Simulation summary

tetragonal HfO₂(100)/cubic C(110) heterointerface, lattice match 3 by r²SCAN+rVV10 with HSE06 band edges → valence band discontinuity ΔE_v (positive if higher in HfO₂) -1.84 eV, conduction band discontinuity ΔE_c (positive if higher in HfO₂) -0.843 eV [experiment: C on HfO2: Schottky barrier for electrons 2.05 eV (graphene contact); the interface of C with HfO2: valence band offset 2.6 eV (C's edge is the higher, 120 C ALD film on H-terminated diamond)]
tetragonal Ca₄P₂O(001)/tetragonal SnO₂(100) heterointerface by r²SCAN+rVV10 with HSE06 band edges → valence band discontinuity ΔE_v (positive if higher in Ca₄P₂O) 3.25 eV, conduction band discontinuity ΔE_c (positive if higher in Ca₄P₂O) 2.43 eV
orthorhombic Bi₂O₂S(110)/cubic Ge(100) heterointerface, lattice match 3 by r²SCAN+rVV10 with HSE06 band edges → valence band discontinuity ΔE_v (positive if higher in Bi₂O₂S) -1.84 eV, conduction band discontinuity ΔE_c (positive if higher in Bi₂O₂S) -1.18 eV
cubic KZnF₃(100)/tetragonal Hg₂GeSe₄(001) heterointerface by r²SCAN+rVV10 with HSE06 band edges → valence band discontinuity ΔE_v (positive if higher in KZnF₃) -1.87 eV, conduction band discontinuity ΔE_c (positive if higher in KZnF₃) 3.39 eV
rhombohedral Fe₂O₃(0001)/hexagonal BaAl₂O₄(101̄0) heterointerface, lattice match 2 by r²SCAN+rVV10 with HSE06 band edges → valence band discontinuity ΔE_v (positive if higher in Fe₂O₃) 0.467 eV, conduction band discontinuity ΔE_c (positive if higher in Fe₂O₃) -1.72 eV
Cm ScAl3N4(010) [wurtzite (11-20)] on Pnma GeS(100), fit 2 by r²SCAN+rVV10 with HSE06 band edges → valence band discontinuity ΔE_v (positive if higher in ScAl₃N₄) -1.97 eV, conduction band discontinuity ΔE_c (positive if higher in ScAl₃N₄) 1.38 eV
rhombohedral RbNdO₂(0001)/hexagonal MoTe₂(0001) heterointerface by r²SCAN+rVV10 with HSE06 band edges (remark: 4f levels left out) → valence band discontinuity ΔE_v (positive if higher in RbNdO₂) 0.307 eV, conduction band discontinuity ΔE_c (positive if higher in RbNdO₂) 3.89 eV
rhombohedral RbTmS₂(0001)/trigonal La₂O₃(0001) heterointerface by r²SCAN+rVV10 with HSE06 band edges (remark: 4f levels left out) → valence band discontinuity ΔE_v (positive if higher in RbTmS₂) 4.14 eV, conduction band discontinuity ΔE_c (positive if higher in RbTmS₂) 2.04 eV
I-43m Li3NbO4(100) on C2/m AlNbO4(001) by r²SCAN+rVV10 with HSE06 band edges → valence band discontinuity ΔE_v (positive if higher in Li₃NbO₄) 0.484 eV, conduction band discontinuity ΔE_c (positive if higher in Li₃NbO₄) 0.852 eV
rhombohedral Ba₂BiSbO₆(0001)/trigonal HfS₂(0001) heterointerface by r²SCAN+rVV10 with HSE06 band edges → valence band discontinuity ΔE_v (positive if higher in Ba₂BiSbO₆) 1.53 eV, conduction band discontinuity ΔE_c (positive if higher in Ba₂BiSbO₆) 2.39 eV
orthorhombic SrBi₂Ta₂O₉(100)/tetragonal Cu₂ZnSnS₄(100) heterointerface by r²SCAN+rVV10 with HSE06 band edges → valence band discontinuity ΔE_v (positive if higher in SrBi₂Ta₂O₉) -2.38 eV, conduction band discontinuity ΔE_c (positive if higher in SrBi₂Ta₂O₉) 0.0229 eV
monoclinic GdTaO₄(111̄)/orthorhombic Ag₂GeS₃(100) heterointerface by r²SCAN+rVV10 with HSE06 band edges (remark: 4f levels left out) → valence band discontinuity ΔE_v (positive if higher in GdTaO₄) -1.93 eV, conduction band discontinuity ΔE_c (positive if higher in GdTaO₄) 2.05 eV
tetragonal Cu₂ZnSiTe₄(103)/tetragonal CuInSe₂(103) heterointerface, lattice match 2 by r²SCAN+rVV10 with HSE06 band edges → valence band discontinuity ΔE_v (positive if higher in Cu₂ZnSiTe₄) 0.458 eV, conduction band discontinuity ΔE_c (positive if higher in Cu₂ZnSiTe₄) 0.595 eV
tetragonal Mg₂NF(001)/hexagonal YSF(101̄0) heterointerface by r²SCAN+rVV10 with HSE06 band edges → valence band discontinuity ΔE_v (positive if higher in Mg₂NF) 0.984 eV, conduction band discontinuity ΔE_c (positive if higher in Mg₂NF) 1.12 eV
cubic ThO₂(110)/cubic Cu₃VS₄(110) heterointerface by r²SCAN+rVV10 with HSE06 band edges → valence band discontinuity ΔE_v (positive if higher in ThO₂) -1.79 eV, conduction band discontinuity ΔE_c (positive if higher in ThO₂) 2.24 eV
Fm-3m Mg2Sn(111) on Pm-3m KMgF3(100) by r²SCAN+rVV10 with HSE06 band edges → valence band discontinuity ΔE_v (positive if higher in Mg₂Sn) 7.67 eV, conduction band discontinuity ΔE_c (positive if higher in Mg₂Sn) -2.09 eV
tetragonal PbClF(001)/cubic GaAs(110) heterointerface, lattice match 2 by r²SCAN+rVV10 with HSE06 band edges → valence band discontinuity ΔE_v (positive if higher in PbClF) -2.95 eV, conduction band discontinuity ΔE_c (positive if higher in PbClF) 0.0303 eV
cubic KCl(100)/cubic BaZrO₃(100) heterointerface by r²SCAN+rVV10 with HSE06 band edges → valence band discontinuity ΔE_v (positive if higher in KCl) -0.649 eV, conduction band discontinuity ΔE_c (positive if higher in KCl) 1.27 eV
monoclinic ScAl₃N₄(010) [wurtzite (11-20)]/rhombohedral MgTiO₃(011̄2) heterointerface by r²SCAN+rVV10 with HSE06 band edges → valence band discontinuity ΔE_v (positive if higher in ScAl₃N₄) 1.49 eV, conduction band discontinuity ΔE_c (positive if higher in ScAl₃N₄) 1.26 eV
tetragonal Ba₂SnO₄(001)/tetragonal InPS₄(100) heterointerface by r²SCAN+rVV10 with HSE06 band edges → valence band discontinuity ΔE_v (positive if higher in Ba₂SnO₄) 1.68 eV, conduction band discontinuity ΔE_c (positive if higher in Ba₂SnO₄) 2.64 eV
cubic SrMnO₃(100)/tetragonal Ba₄As₂O(001) heterointerface by r²SCAN+rVV10 with HSE06 band edges → valence band discontinuity ΔE_v (positive if higher in SrMnO₃) -1.99 eV, conduction band discontinuity ΔE_c (positive if higher in SrMnO₃) -1.17 eV
orthorhombic PbZrO₃(001)/cubic MgSe(100) heterointerface by r²SCAN+rVV10 with HSE06 band edges → valence band discontinuity ΔE_v (positive if higher in PbZrO₃) -1.54 eV, conduction band discontinuity ΔE_c (positive if higher in PbZrO₃) -0.543 eV
cubic SrTe(100)/tetragonal CuInS₂(110) heterointerface by r²SCAN+rVV10 with HSE06 band edges → valence band discontinuity ΔE_v (positive if higher in SrTe) -0.173 eV, conduction band discontinuity ΔE_c (positive if higher in SrTe) 0.836 eV
R-3m Ge4As2Te7(0001) on P63/mmc MoTe2(0001) by r²SCAN+rVV10 with HSE06 band edges → valence band discontinuity ΔE_v (positive if higher in Ge₄As₂Te₇) 0.751 eV